Calculated properties

Ag4Ga4SSe7 in P3m1 (at a pressure of 2 GPa) was studied in GGA-PBEsol, where its mean density of states in a window of roughly ±0.4 eV centred on E_F equals 0.516 states/eV per atom. Within TPSS, Ir3Ge7-type molybdenum antimonide is found to have a mean density of states in a window of roughly ±0.4 eV centred on E_F of 0.834 states/eV per atom. Ag2Au7BiSn2 in P3m1 was studied in r²SCAN, where its mean density of states in a window of roughly ±0.4 eV centred on E_F equals 0.256 states/eV per atom. Within r²SCAN, pyrite-type NiS2 in Pa-3 (+2% biaxial strain in the (001) plane) is found to have a mean density of states in a window of roughly ±0.4 eV centred on E_F of 0.715 states/eV per atom, a strain-induced change in total energy of 4.265 meV/atom and a mean in-plane stress (negative in compression) of 2.436 GPa. AlAs3B2 in P3m1 ((0001) in-plane biaxial strain of +1.6%) was studied in r2SCAN+rVV10, where its mean density of states in a window of roughly ±0.4 eV centred on E_F equals 0.199 states/eV per atom, its strain-induced change in total energy equals 8.422 meV/atom and its mean in-plane stress (negative in compression) equals 4.718 GPa. Within rev-vdW-DF2, MoS8Sn2W in Pmm2 ((100) in-plane biaxial strain of -1.5%) is found to have a mean density of states in a window of roughly ±0.4 eV centred on E_F of 0.365 states/eV per atom. Within LDA, C7Si5 in Amm2 (at a pressure of 1 GPa) (remark: doubtful) is found to have a mean density of states in a window of roughly ±0.4 eV centred on E_F of 0.178 states/eV per atom. Within GGA-PBE, As2AuCoS2 in P21 is found to have a mean density of states in a window of roughly ±0.4 eV centred on E_F of 0.520 states/eV per atom. Nb4Co7Cu in P2/m was studied in GGA-PBE, where its mean density of states in a window of roughly ±0.4 eV centred on E_F equals 1.525 states/eV per atom. Within GFN1-xTB (tight binding), Mo3ReS8 in P-6m2 (at a pressure of 1.5 GPa) (remark: doubtful: it relaxed to a cell whose proportions differ from the given one's by over 8%) is found to have a mean density of states in a window of roughly ±0.4 eV centred on E_F of 0.212 states/eV per atom. GaTe8V4 in F-43m was studied in GGA-PBEsol, where its mean density of states in a window of roughly ±0.4 eV centred on E_F equals 0.469 states/eV per atom, its spin polarization ratio near the Fermi energy equals -26.47 % and its maximum spin magnetic moment on a single atom equals 1.280 μ_B. MoS4V in P-3m1 (-0.5% axial strain in the [1-100] direction) was studied in PBE+D3(BJ), where its mean density of states in a window of roughly ±0.4 eV centred on E_F equals 0.277 states/eV per atom, its spin polarization ratio near the Fermi energy equals -17.32 %, its maximum spin magnetic moment on a single atom equals 0.709 μ_B, its strain-induced change in total energy equals 0.296 meV/atom and its longitudinal stress in uniaxial tension (+) or compression (−) equals -0.977 GPa. Within LAK, Ta2C3 in Pnma is found to have a mean density of states in a window of roughly ±0.4 eV centred on E_F of 0.205 states/eV per atom. Within r²SCAN, Fe3Co2Ni7 in P-4m2 (+2.4% biaxial strain in the (001) plane) is found to have a mean density of states in a window of roughly ±0.4 eV centred on E_F of 0.536 states/eV per atom, a spin polarization ratio near the Fermi energy of -48.78 %, a maximum spin magnetic moment on a single atom of 3.081 μ_B, a strain-induced change in total energy of 7.506 meV/atom and a mean in-plane stress (negative in compression) of 4.476 GPa. Within r²SCAN, C2SiTi3 in P63/mmc is found to have a mean density of states in a window of roughly ±0.4 eV centred on E_F of 0.298 states/eV per atom. Within r²SCAN, TaAl5 in R-3c (+2.25% uniaxial strain along [0001]) is found to have a mean density of states in a window of roughly ±0.4 eV centred on E_F of 0.277 states/eV per atom.